Simulation summary

## Ba1 Ge1 (Cmcm), keeping the BaSi lattice
LDA results
D(E) averaged from about 0.2 eV below to about 0.2 eV above EF: 0.367 states/eV per atom
average Fermi velocity: 3.783 10⁵ m/s